Computed values

Within AMSET without the carriers' screening of phonons (r²SCAN's bands fitted to HSE06's, with spin-orbit coupling), Cu₂O₂Pb [C2/c] (temperature: 900, bands: hse06, carriers: electrons, doping: 19) is found to have an electron mobility at 900 K (AMSET) of 12 cm2/V·s, an AMSET-calculated n-type mobility at 900 K along the axis with the second-highest mobility of 12 cm2/V·s, a polar optical phonon (POP) fraction of intrinsic electron scattering at 900 K of 99 %, a 1/τ_POP (electrons, pure crystal, 900 K) of 296.6 per ps, an electron mobility at n = 10¹⁹ cm⁻³ and 900 K (AMSET) of 12 cm2/V·s and an electrical conductivity at an electron concentration of 10¹⁹ cm⁻³ and 900 K (AMSET) of 19 S/cm.